Within HSE06 + one-dimensional multiphonon theory, fluorine at the oxygen position paired with a gallium vacancy (F$_{\mathrm{O}}$–V$_{\mathrm{Ga}}$) in monoclinic gallium(III) oxide (Ga site: 4-fold O coordination, mean distance 1.84 Å, O site: 3-fold Ga coordination, mean distance 1.91 Å, net moment 2 μB (q = 0) and 1 μB (q = -1)) (remark: the carrier changes its orbital on the way; from an extrapolated curve; other routes probably dominate; such values missed their lab check badly, and real capture can be far faster) is found to have an electron-capture cross section of the 0 charge state at room temperature, direct multiphonon process of 2.5e-23 cm², an electron-capture cross section of the 0 charge state at 150 K, direct multiphonon process of 3.7e-24 cm², an electron-capture cross section of the 0 charge state at 450 K, direct multiphonon process of 1.4e-22 cm², a C$_{n}$ (300 K, direct multiphonon capture, defect charge q = 0 before capture) of 5.6e-16 cm³/s and an activation energy of the electron capture cross-section near 300 K, charge state 0 of 0.10 eV. Within r2SCAN+rVV10, a free-standing (-111) film of 6 cation layers cut from monoclinic (P21/c) Hf0.5Zr0.5O2 (Hf and Zr in alternate planes, bare, doped with 1 Zn for Hf and 1 O vacancy per 44 Å² cell, dopants in the second cation layer) (remark: this method missed its lab check) is found to have a dopant segregation energy referenced to the mid-film site, negative when segregation is favored of -0.555 eV per Zn. Within r2SCAN with semicore states, a Ga atom (bonded to 4 O at 1.82 to 1.87 Å) in a-Ga-Zn-O (cation ratio Ga:Zn = 1:2) (defect-free, melt-quenched sample 3) (remark: such values missed their lab check; a learned potential made the glass; the sign means little, as η is near 1) is found to have a ⁷¹Ga quadrupole coupling C_Q (eQV_zz/h) of -19.5 MHz. BF3 adsorbed on fluorinated anatase TiO2(101), with 5.2 terminal F and 5.2 bridging F per nm² (coverage 0.86 per nm², intact) was studied in r2SCAN+rVV10, where its E$_{def}$(surface) equals 0.01 eV, its E(adsorbate in adsorbed geometry) − E(relaxed free adsorbate) equals 0.01 eV, its interaction energy between the distorted adsorbate and distorted surface equals -0.32 eV, its adsorption energy contribution from nonlocal vdW correlation equals -0.15 eV, its ΔZPE of adsorption equals 0.02 eV and its highest normal-mode wavenumber of the adsorbate in the harmonic approximation equals 1467 cm⁻¹. A C atom (bonded to H, N and C; one of 2 alike) of intact adsorbed pyridine on hydroxylated ($\bar{1}$11) facet of m-HfO$_{2}$ bearing 2.3 terminal and 2.3 bridging OH groups plus 2.3 adsorbed H$_{2}$O per nm² (θ = 0.76 nm⁻²) was studied in r2SCAN on r2SCAN+rVV10 geometries, where its ground-state Bader charge of C equals 0.53 e, its final-state Bader charge of C, including the core-hole charge equals -0.71 e, its adsorbate's uptake of Bader electrons in response to core ionisation (overstates the charge transfer) equals 0.15 and its CLS_max − CLS_min for C 1s over like atoms (initial state) equals 0.09 eV. Within HSE06, germanium at the silicon position paired with a lithium interstitial (Ge$_{\mathrm{Si}}$–Li$_{\mathrm{i}}$) in alpha-quartz silicon dioxide (charge 0, spin 1/2, about C1 symmetry, nucleus: O with 1 Si at 1.60 Å and 1 Ge at 1.78 Å, 1.78 Å from the atom with the most spin) (remark: this charge is never the stable one) is found to have a smallest-magnitude principal value of the ¹⁷O hyperfine tensor of -58.2 MHz, a principal component of A(¹⁷O) with the second-largest magnitude of -58.6 MHz, a ¹⁷O principal hyperfine coupling constant (largest in magnitude) of -92.5 MHz and a core spin-polarisation contribution to A$_{iso}$(¹⁷O) of 7.95 MHz. Within r2SCAN, substitutional Mn on Si sites at the (113) twin boundary of C54-TiSi$_{2}$ (substituted atom: Si, distance to boundary plane: 0.5 Å, area per solute: 0.72 nm², axis convention: a < b < c) (remark: not checked against measurements; the solute relaxes over 1 Å off that site) is found to have a segregation energy relative to a substitutional site in bulk TiSi$_{2}$ (negative = favorable segregation) of -1.15 eV. Within r2SCAN+rVV10, P42/nmc tetragonal Hf$_{0.75}$Zr$_{0.25}$O$_{2}$, Ba on 6.25% of cation sites, compensating O vacancies on 3.12% of O sites (zero external stress, random alloy modelled by one Hf$_{23}$Zr$_{7}$Ba$_{2}$O$_{62}$ SQS) (remark: not checked against measurements; the tetragonal cell is distorted, and is tetragonal only on average) is found to have an orientationally averaged ε$_{∞}$ of 4.74.